* Ce-substituted brookite TiO2 (1 Ce replacing Ti per 16 formula units), stress-free, space group P1: r2SCAN+rVV10 (remark: not checked against measurements; the brookite cell's phonons weren't tested) mean bond length of Ti 1.945 Å, effective coordination number of Ti 5.7, mean bond length of Ce 2.192 Å, effective coordination number of Ce 5.8